Computed values

According to r²SCAN, Nb2CAs MAX phase (P63/mmc) has an average volume per atom of 14.4 Å3/atom.